Simulation summary

According to DFT (r2SCAN), Y2TiIrSi2 (P-4m2) (in the unit cell of Y2TiCoSi2) has a mean nearest-neighbour (NN) spacing of 2.690 Å and an average of the 8 shortest interatomic distances from the Ir site of 2.686 Å. According to DFT (PBEsol), NbAu2Co (P4/mmm) (in the unit cell of NbIr2Co) has a mean nearest-neighbour (NN) spacing of 2.680 Å and an average of the 12 shortest interatomic distances from the Au site of 2.686 Å. At the hybrid DFT (HSE06) level, LuPO4 (I4_1/amd) (in the unit cell of LuSbO4) shows a mean nearest-neighbour (NN) spacing of 1.723 Å and an average of the 4 shortest interatomic distances from the P site of 1.576 Å. According to DFT (r2SCAN), PbMn2F6 (P-31m) (on the lattice of PbCo2F6) has a mean nearest-neighbour (NN) spacing of 2.117 Å and an average of the 6 shortest interatomic distances from the Mn site of 2.078 Å. At the DFT (PBEsol) level, ordered SnS0.2Te0.8 (R3m) (ε_biax = +3% in the (11-20) plane, all other strains zero) shows a mean nearest-neighbour (NN) spacing of 2.973 Å, a smallest first-neighbour distance of tin of 2.730 Å and a first-shell Sn bond distance (max.) of 3.459 Å. According to DFT (r2SCAN), SrPdAs (P-6m2) (in the unit cell of BaPdAs) has a mean nearest-neighbour (NN) spacing of 2.834 Å and an average of the 12 shortest interatomic distances from the Sr site of 3.472 Å. At the DFT (r2SCAN) level, AlB2-type MnB2 (P6/mmm) (+2.25% shear strain between [1-100] and [0001]) shows a mean nearest-neighbour (NN) spacing of 1.915 Å, a smallest first-neighbour distance of manganese of 2.275 Å and a first-shell Mn bond distance (max.) of 2.326 Å. At the DFT (PBEsol) level, LaC2 (C2/m) (on the lattice of YC2) shows a mean nearest-neighbour (NN) spacing of 1.734 Å and an average of the 9 shortest interatomic distances from the La site of 2.608 Å. At the DFT (r2SCAN) level, CsMnF6 (R-3m) (on the lattice of CsReF6) shows a mean nearest-neighbour (NN) spacing of 1.951 Å and an average of the 6 shortest interatomic distances from the Mn site of 1.772 Å. According to DFT (PBEsol), B3 MgTe (ε_biax = +1% in the (110) plane, all other strains zero) has a mean nearest-neighbour (NN) spacing of 2.805 Å, a smallest first-neighbour distance of tellurium of 2.805 Å and a first-shell Te bond distance (max.) of 2.810 Å. According to DFT (PBEsol), Ru3Co4Sn2 (P-3m1) (in the unit cell of Fe3Co4Sn2) has a mean nearest-neighbour (NN) spacing of 2.407 Å and an average of the 14 shortest interatomic distances from the Ru site of 2.738 Å. At the DFT (r2SCAN) level, CoIrSb2O8 (P-1) (+1.5% biaxial strain in the (010) plane, other dimensions held) shows a mean nearest-neighbour (NN) spacing of 1.929 Å, a smallest first-neighbour distance of oxygen of 1.863 Å and a first-shell O bond distance (max.) of 2.123 Å. According to hybrid DFT (HSE06), ordered Mg0.2Cd0.4Hg0.4Te (I-4m2) (+2% [001] uniaxial strain, lateral dimensions fixed) has a mean nearest-neighbour (NN) spacing of 2.847 Å, a smallest first-neighbour distance of tellurium of 2.821 Å and a first-shell Te bond distance (max.) of 2.864 Å. According to DFT (r2SCAN), Sn7SSe5Te (R3m) (in the unit cell of Pb7SSe5Te) has a mean nearest-neighbour (NN) spacing of 2.918 Å and an average of the 6 shortest interatomic distances from the Sn site of 3.113 Å. At the DFT (r2SCAN) level, In3Ga4AlP8 (Pm) (+6.75% shear strain between [100] and [010]) shows a mean nearest-neighbour (NN) spacing of 2.392 Å, a smallest first-neighbour distance of indium of 2.490 Å and a first-shell In bond distance (max.) of 2.560 Å. According to DFT (r2SCAN), CsLaSn2O6 (P4/mmm) (-1.5% uniaxial strain along [001], other dimensions held) has a mean nearest-neighbour (NN) spacing of 2.203 Å, a smallest first-neighbour distance of tin of 2.020 Å and a first-shell Sn bond distance (max.) of 2.084 Å.